1. tetragonal ZnMgTe2 (P-4m2), biaxial ε_∥ = +1%, (001) plane: PBEsol energy difference ΔE with respect to the unstrained lattice 0.886 meV per atom, avg. in-plane stress (+ = tension) 0.474 GPa
2. AgLi3H8N4 (I-4), -3% biaxial strain in the (001) plane: HSE06@PBE calculated minimum vertical band gap 3.591 eV
3. Be2YN2Cl (P-6m2), -1.6% biaxial strain in the (0001) plane: PBEsol (remark: doubtful) harmonic mean of the directional hole effective masses 1.042 m₀
4. monoclinic GaCo2LiO4 (C2/m), at a pressure of 16 GPa: LDA electronic density of states near the Fermi level (within about 0.2 eV) 0.861 states/eV per atom
5. monoclinic BiPb2PS6 (C2/m): PBE (remark: doubtful) electronic density of states near the Fermi level (within about 0.2 eV) 0.233 states/eV per atom
6. orthorhombic InAl2N3 (Immm): SevenNet-0+D3(BJ) (machine-learned potential) bulk modulus 197 GPa
7. GaIn2Sb3S9, 2D form: HSEsol calculated minimum vertical band gap 1.867 eV
8. monoclinic GaAlIn2O6 (Cm), biaxially strained by +1.6% in the (001) plane, cell otherwise fixed: PET-OMAD-S (machine-learned potential) energy difference ΔE with respect to the unstrained lattice 4.003 meV per atom, avg. in-plane stress (+ = tension) 3.405 GPa